Simulation summary

According to rev-vdW-DF2, VWN₂ [#31] (+3% biaxial strain in the (001) plane) has an electronic DOS in a window of about ±0.2 eV centered on the Fermi energy of 0.658 states/eV per atom. At the MACE-MPA-0 (machine-learned potential) level, Sr3ZrTi2O9 [P4/mmm] (+2% biaxial strain in the (110) plane) shows a mean atomic volume of 13.5 Å³ per atom. At the MACE-MPA-0+D3(BJ) (machine-learned potential) level, Ca4Bi2O [I4/mmm] (+1.5% uniaxial strain along [001]) shows an E_strain of 1.253 meV per atom and a uniaxial normal stress (compression negative) of 1.016 GPa. At the SevenNet-l3i5 (machine-learned potential) level, CuScF₄ [#166] shows a ΔHf of -2.84 eV atom⁻¹.